Calculated properties

Within rev-vdW-DF2//r2SCAN+rVV10, O adatom on clean Cu2O(111) (surface coverage 0.81 /nm²) (remark: not checked against measurements; the gap nearly closes, so it's sensitive to the cell and method; the surface is metastable, as it has a lower form; a bond of the surface opens) is found to have an adsorption energy (negative if bound) of -4.27 eV and an adsorption energy (against half a free O2 molecule) of -1.19 eV.
CH2F2 on unpassivated CoSi2(111), Si-Co-Si trilayer-terminated (molecularly adsorbed at 0.91 per nm²) was studied in vdW-DF2 (remark: not checked against measurements), where its adsorption energy (negative if bound) equals -0.19 eV.